tetragonal CsKYTaO<sub>5</sub> (P4/nmm) / r2SCAN / formation energy -2.93 eV per atom